1L-SnS$_2$ on polar 1L-CuGaP$_2$Se$_6$, polar layer strained into a √3×√3 on 1×1 coincidence cell at 30° rotation, with both its copper side and its dipole facing SnS$_2$ by rev-vdW-DF2 with spin-orbit coupling (remark: not checked against measurements) => VBM vs. top-side vacuum level at Γ (supercell, folded BZ) -5.800 eV, wavefunction weight on layer 1 from the bottom at the valence band edge E$_v$ 99 %, wavefunction weight on layer 2 from the bottom at the valence band edge E$_v$ 1 %, conduction band edge at M in the supercell's folded zone, relative to the vacuum above -5.406 eV, wavefunction weight on layer 1 from the bottom at the conduction band edge E$_c$ 9 %, wavefunction weight on layer 2 from the bottom at the conduction band edge E$_c$ 91 %